Computed values

With SevenNet-0 (machine-learned potential), we obtain for CN2NbTa2 (No. 44) (remark: without LO-TO splitting) a highest zone-center phonon of 630 cm⁻¹.
Calculations on C2NbW (No. 25) (on the lattice of WMoC2) with GGA-PBEsol (remark: without LO-TO splitting) yield a highest zone-center phonon of 696 cm⁻¹.
With GGA-PBEsol, we obtain for ordered In0.2Al0.8N (No. 166) (remark: without LO-TO splitting) a highest zone-center phonon of 789 cm⁻¹.
Calculations on AsPdY (No. 216) with PET-OMAD-S+D3(BJ) (machine-learned potential) (remark: without LO-TO splitting) yield a highest zone-center phonon of 201 cm⁻¹.
With LDA, we obtain for 2H-VTe2 (P63/mmc) (remark: without LO-TO splitting) a highest zone-center phonon of 298 cm⁻¹.
Calculations on Al3As5BGa (No. 160) with GFN1-xTB (tight binding) (remark: without LO-TO splitting) yield a highest zone-center phonon of 597 cm⁻¹.
Calculations on Ag2InSScSe3 (No. 1) with GGA-PBEsol (remark: without LO-TO splitting) yield a highest zone-center phonon of 342 cm⁻¹.
With HSE, we obtain for Cu2LaLuO2Te2 (No. 99) (remark: without LO-TO splitting) a highest zone-center phonon of 454 cm⁻¹.